Simulation summary

[DFT-PBEsol] H–Si(100)(2×1) with one Si–H bond per dimer atom, band of the twist of CH2 bonded to two C (mixed with the rock of CH3 bonded to C; one mode per cell) at the reacting site after the step Si-H* + Ru(EtCp)(dmpd) → Si-Ru(EtCp)* + Hdmpd (dmpd = 2,4-dimethylpentadienyl), 1.2 nm² cell (remark: not checked against measurements; the product may have lower forms): surface-normal component of the infrared intensity per cell = 2.4 km/mol
[r2SCAN+rVV10] hydroxylated (101) face of α-cristobalite SiO2 with 4.9 OH nm⁻² present as single silanols, band of the symmetric C-H stretch of CH3 bonded to Hf (one mode per cell) at the reacting site after the step O-H* + Hf(MeCp)2Me(OMe) → O-Hf(MeCp)2Me* + MeOH, 1.6 nm² cell (remark: not checked against measurements; the product may have lower forms): surface-normal component of the infrared intensity per cell = 3.8 km/mol
[DFT-PBEsol] (0001)-oriented β-Si3N4 with 6.0 NH2 and 6.0 NH surface species per nm², band of the Si-C stretch of CH3 bonded to Si (mixed with the skeletal bend at Si bonded to C and three N; symmetric Si-N stretch of NH bonded to two Si; the higher in wavenumber of 2 such; one mode per cell) at the reacting site after the step N-H* + SiMe2(NMe2)2 → N-SiMe(NMe2)2* + CH4, 1.5 nm² cell (remark: not checked against measurements; the product may have lower forms; rough, from few k-points): IIR per cell (in-plane, x + y) = 180 km/mol